{"formula": "Sc4AgAuHgAl", "sg": "C2/m", "xc": "HSE12", "theoretical band gap [eV]": 0.00}